C20H10N2 in P-1, No. 2 (pressure: 3 GPa) was studied in TASK, where its calculated E_g equals 0.92 eV.

Within r2SCAN+D3(BJ), C7H13Cl2N in P212121 (at 2 GPa) is found to have a calculated E_g of 5.43 eV.